A top Zr atom (originally bonded to 6 F; already out on the surface, 6.4 Å from its lattice site) carrying 1 TMEDA (TMEDA = tetramethylethylenediamine) on m-ZrO2(-111) fluorinated to 18.0 F per nm² (with surface reconstruction, 1.33 nm² surface cell) was studied in r2SCAN+rVV10 (remark: the surface has many rebuilt forms, and lower ones may exist; the surface is metastable, as it has a lower form), where its q_Bader(Zr) equals 2.75 e, its total net charge on the ligands (Bader) equals 0.30 e, its displacement of the Zr atom away from the surface equals -1.35 Å, its shortest bond length between the Zr atom and the surface equals 2.09 Å and its number of bonds still linking the Zr atom to the surface equals 4. A top Zr atom (originally bonded to 6 F) carrying 1 CO on ZrF4 (amorphous) (A = 1.39 nm² per surface cell) was studied in r2SCAN+rVV10 (remark: one site of one small amorphous model), where its q_Bader(Zr) equals 2.88 e, its total net charge on the ligands (Bader) equals 0.06 e, its displacement of the Zr atom away from the surface equals 0.03 Å, its shortest bond length between the Zr atom and the surface equals 2.04 Å and its number of bonds still linking the Zr atom to the surface equals 5.